First-principles data

r2SCAN with HSE06 band edges gives an Y-on-Lu antisite in monoclinic lutetium yttrium oxide (LuY3O6) [C2, No. 5] (Wyck. 2a, frac. coords. 0 0 0, most defect-favoring growth limit) (remark: further charges may be stable) a formation energy with Fermi level at valence band top (charge 0) of -0.09 eV. DFT-r2SCAN gives the Ge–Zn exchange defect in orthorhombic zinc germanium nitride (charge: 0) an energy to exchange two nearby atoms of 1.96 eV. r2SCAN+U predicts that the (10-2) surface of monoclinic SrAg2MnV2O8 [C2/c, No. 15] (O-terminated, with O, O and V beneath) has an outer atoms move out from slab middle (O) of -0.40 Å. DFT-r2SCAN predicts that a self-localized hole in monoclinic strontium calcium sulfide (SrCa5S6) [C2/m, No. 12] (remark: no self-trapped carrier was found) has a trapping energy of 0.00 eV. r2SCAN with HSE06 band edges predicts that a vacancy on the Ag sublattice in orthorhombic AgPS [Pnma, No. 62] has a transition level above valence band (0/-1) of 0.05 eV and a transition level below conduction band (0/-1) of 0.84 eV. r2SCAN with HSE06 band edges gives N replacing O in rhombohedral Sr6YRh(BO3)6 [R-3, No. 148] (18f site, fractional coordinates 0.04, 0.16, 0.39) a transition level above valence band (+1/0) of 0.86 eV, a transition level below conduction band (+1/0) of 3.53 eV, a transition level above valence band (0/-1) of 2.46 eV and a transition level below conduction band (0/-1) of 1.94 eV. DD-RSH-CAM gives C replacing As in rhombohedral ZnGaAsS [R3m, No. 160] a transition level above valence band (0/-1) of 0.04 eV and a transition level below conduction band (0/-1) of 2.15 eV. r2SCAN with HSE06 band edges gives a native Cu interstitial in orthorhombic copper thiophosphate [Pmn21, No. 31] (remark: further charges may be stable) a transition level above valence band (+1/-1) of 1.49 eV and a transition level below conduction band (+1/-1) of 0.75 eV.